Simulation summary

formula  space group  method  remark  total magnetic moment per atom [μ_B/atom]
hexagonal CaMg6Pr  No. 187  HISS  -  0.36
cubic TiCo5  No. 216  optB86b-vdW  doubtful  1.05
tetragonal RhNi3Cu4  No. 139  r2SCAN  -  0.27
CuSn3O4  I4mm  r²SCAN+D3(BJ)  not the ground state  0.12